First-principles data

crystal, symmetry, system, functional, remark, lowest optical phonon frequency at Γ (imaginary shown as negative) [1/cm]
trigonal Co2SiGe2, #164, at the lattice parameters of Co2GaGe2, HSE06, -, 83.49
In4NP2As, R3m, at 6 GPa, CHGNet 0.3.0 (machine-learned potential), doubtful: it relaxed to a cell whose proportions differ from the given one's by over 8%, -28.97
trigonal InGa5P6, #156, -, GFN1-xTB (tight binding), -, 39.69
trigonal NbSn3S8, #164, -, rVV10, -, -88.80